Simulation summary

formula, system, method, remark, result
SiH2I adsorbed on Si-terminated MnP-type RhSi(011) (axes b < a < c) precovered with 8.8 Cl per nm², 1.58 nm² cell, rev-vdW-DF2, -, net charge of the adsorbed species by Bader analysis 0.70 e; work-function difference between the surface with and without the adsorbate -0.33 eV; highest unscaled harmonic adsorbate frequency ω_max 2188 cm^-1
atomic Si adsorbed on Si-terminated NiSi2(111) precovered with 5.2 CH3 per nm², 1.15 nm² cell, rev-vdW-DF2, -, net charge of the adsorbed species by Bader analysis 0.09 e; work-function difference between the surface with and without the adsorbate 0.13 eV; highest unscaled harmonic adsorbate frequency ω_max 267 cm^-1
HCOOH adsorbed on (CH3)3CN-precovered Mo(110) with 1.7 (CH3)3CN per nm², surface cell area 1.75 nm², rev-vdW-DF2, -, net charge of the adsorbed species by Bader analysis -1.03 e; work-function difference between the surface with and without the adsorbate -0.16 eV; highest unscaled harmonic adsorbate frequency ω_max 3479 cm^-1
SiH2Cl adsorbed on Si-terminated CoSi2(111) precovered with 1.3 iPr-amd per nm², "1.49 nm² cell, iPr-amd: N,N'-diisopropylacetamidinate", rev-vdW-DF2, -, net charge of the adsorbed species by Bader analysis -0.18 e; work-function difference between the surface with and without the adsorbate 0.04 eV; highest unscaled harmonic adsorbate frequency ω_max 2103 cm^-1
CH3C(CH)O* on Al/Ru-terminated RuAl(110), -, rev-vdW-DF2, -, net charge of the adsorbed species by Bader analysis -1.15 e; adsorption-induced work function change at a coverage of one adsorbate per 1.01 nm² -0.52 eV; highest unscaled harmonic adsorbate frequency ω_max 3040 cm^-1
single O atom adsorbed on Ru(0001) with 1.3 preadsorbed hexafluoroacetylacetonate ligands per nm², "1.59 nm² cell, hfac: hexafluoroacetylacetonate", rev-vdW-DF2, -, net charge of the adsorbed species by Bader analysis -0.86 e; work-function difference between the surface with and without the adsorbate 0.05 eV; highest unscaled harmonic adsorbate frequency ω_max 477 cm^-1
PF3 adsorbed on Ni-terminated δ-Ni2Si(100) (axes b < a < c) precovered with 8.6 SiCl per nm², 1.05 nm² cell, rev-vdW-DF2, the layer rearranges into a lower form than its reference, net charge of the adsorbed species by Bader analysis -0.01 e; work-function difference between the surface with and without the adsorbate -0.34 eV; highest unscaled harmonic adsorbate frequency ω_max 830 cm^-1
CCHCC adsorbed on Si-terminated HfSi(210) (axes b < c < a), -, rev-vdW-DF2, -, net charge of the adsorbed species by Bader analysis -2.98 e; adsorption-induced work function change at a coverage of one adsorbate per 1.07 nm² 0.23 eV; highest unscaled harmonic adsorbate frequency ω_max 2975 cm^-1
N2H4 on EtCp-precovered Ir(211) (1.6 EtCp/nm²), surface cell area 1.82 nm², rev-vdW-DF2, -, net charge of the adsorbed species by Bader analysis 0.25 e; work-function difference between the surface with and without the adsorbate -0.57 eV; highest unscaled harmonic adsorbate frequency ω_max 3394 cm^-1
"EtOH adsorbed on GaN(0001), with three F for every four top Ga atoms", "coverage 0.95 per nm², intact", r²SCAN+rVV10, the slab has an unscreened polarization field; a bond of the surface opens, net charge of the adsorbed species by Bader partitioning 0.13 e; change in vacuum level on adsorption -0.41 eV
"TaF5/Al3Ta(110) (Al termination, CH3CH(CH2)CH3 precoverage 3.6 nm⁻²)", surface cell area 1.4 nm², rev-vdW-DF2, "the layer rearranges into a higher form than its reference, and a lower one may exist; an adsorbed state may be short-lived", net charge of the adsorbed species by Bader analysis -1.83 e; work-function difference between the surface with and without the adsorbate 0.25 eV; highest unscaled harmonic adsorbate frequency ω_max 615 cm^-1
AlH(CH3)2Cl adsorbed on the Al/Cu-terminated (101) surface of θ-CuAl2, -, rev-vdW-DF2, a bond is so stretched that an adsorbate may be little more than its pieces, net charge of the adsorbed species by Bader analysis -0.76 e; adsorption-induced work function change at a coverage of one adsorbate per 1.41 nm² -0.02 eV; highest unscaled harmonic adsorbate frequency ω_max 2998 cm^-1
"MoBr4/Mo3Si(110) (Si termination, CH3 precoverage 7.4 nm⁻²)", surface cell area 1.35 nm², rev-vdW-DF2, the layer has a lower arrangement that the search missed, net charge of the adsorbed species by Bader analysis -0.12 e; work-function difference between the surface with and without the adsorbate 0.40 eV; highest unscaled harmonic adsorbate frequency ω_max 305 cm^-1
HfHCl2 adsorbed on Hf/N-terminated HfN(100), -, rev-vdW-DF2, -, net charge of the adsorbed species by Bader analysis -0.56 e; adsorption-induced work function change at a coverage of one adsorbate per 1.03 nm² 0.42 eV; highest unscaled harmonic adsorbate frequency ω_max 1383 cm^-1
Pt(CH2CHCH2)(CH2CHCH) on Pt(111), -, rev-vdW-DF2, -, net charge of the adsorbed species by Bader analysis 0.22 e; adsorption-induced work function change at a coverage of one adsorbate per 1.29 nm² -1.25 eV; highest unscaled harmonic adsorbate frequency ω_max 3114 cm^-1
SiH2CH3 on Ru/Si-terminated CsCl-type RuSi(110) precovered with 13.4 O atoms per square nanometre, surface cell area 0.97 nm², rev-vdW-DF2, the surface itself rearranges; the layer rearranges into a lower form than its reference; the layer has a lower arrangement that the search missed; may include a further rebuilding of the surface, net charge of the adsorbed species by Bader analysis 0.27 e; work-function difference between the surface with and without the adsorbate -0.08 eV; highest unscaled harmonic adsorbate frequency ω_max 3056 cm^-1